According to r²SCAN, antiperovskite Sr3PN(110) surface (Pm-3m, #221) has a VBM depth below vacuum of 1.70 eV.

At the r²SCAN level, tetragonal RuCr4V5 (P4/mmm, #123) shows an E_f of -0.10 eV atom⁻¹.

At the derived from ABINIT (r2SCAN) and from the RPA on formation and cohesion (on r2SCAN's orbitals) level, trigonal AlCuNi (P-3m1, #164) shows a formation energy difference (RPA − DFT) of 0.03 eV atom⁻¹.

According to r2SCAN+rVV10, triclinic RuSi4P4 (P1, #1) has a net magnetic moment μ of 0.00 Bohr magnetons per atom.